r2SCAN+rVV10 run on RbPd2AuS4 [Cmmm] finished: density = 4.82 g/cm³, energy above competing phases = 94 meV/atom, cohesive energy = 3.72 eV/atom
r2SCAN+rVV10 run on PoI₂ [C2/m, No. 12] finished: density = 6.15 g/cm³, energy above competing phases = 72 meV/atom, cohesive energy = 1.91 eV/atom
GGA-PBE run on YLiAs₂ [P4/nmm, No. 129] finished: density = 5.16 g/cm³, energy above competing phases = 16 meV/atom, cohesive energy = 3.95 eV/atom, states at Fermi level = 0.21 per eV per atom
r2SCAN+U run on NbLuO₄ [P4/nbm, No. 125] finished: density = 7.86 g/cm³, energy above competing phases = 12 meV/atom
r²SCAN run on KMgVO4 [I-4] finished: density = 2.44 g/cm³, cohesive energy = 5.30 eV/atom
r²SCAN run on Rh2O3 [Ia-3] finished: density = 7.73 g/cm³, energy above competing phases = 139 meV/atom, cohesive energy = 4.64 eV/atom [measured: Rh2O3 (phase not stated): density 8.2 g/cm³ (hexagonal)]
r²SCAN run on Na3B5O9 [P1] finished: density = 2.52 g/cm³, energy above competing phases = 49 meV/atom, cohesive energy = 5.97 eV/atom
r²SCAN run on GaMn₅O₈ [I-4m2, No. 119] finished: density = 5.10 g/cm³, cohesive energy = 5.01 eV/atom, states at Fermi level = 0.213 per eV per atom
r2SCAN+rVV10 run on Mg₂Br₃Cl [R-3m, No. 166], no spin finished: density = 3.53 g/cm³, cohesive energy = 3.39 eV/atom
r²SCAN run on Ag₂BaSiS₄ [I222, No. 23] finished: density = 4.56 g/cm³, energy above competing phases = -33 meV/atom, cohesive energy = 4.09 eV/atom
r²SCAN run on Cr4FeGaSi2 [I4/mcm] finished: density = 6.22 g/cm³, energy above competing phases = 31 meV/atom, cohesive energy = 4.00 eV/atom, states at Fermi level = 0.57 per eV per atom
r2SCAN+rVV10 run on Ti2NiBeGe2 [P-4m2] finished: density = 6.34 g/cm³, energy above competing phases = 27 meV/atom, cohesive energy = 5.06 eV/atom, states at Fermi level = 0.47 per eV per atom
r²SCAN run on MoAuKS₄ [I-4, No. 82] finished: density = 4.18 g/cm³, cohesive energy = 3.81 eV/atom
r²SCAN run on tetragonal SnRhMn₂ finished: density = 8.77 g/cm³, energy above competing phases = -18 meV/atom, cohesive energy = 4.14 eV/atom, states at Fermi level = 0.41 per eV per atom
GGA-PBE run on Mn₂BrCl₃ [P-3m1, No. 164] finished: density = 3.55 g/cm³, energy above competing phases = 49 meV/atom, cohesive energy = 3.23 eV/atom
r2SCAN+D4 run on H₅S₇O₁₂N₃ [P1, No. 1] finished: density = 1.94 g/cm³, energy above competing phases = 125 meV/atom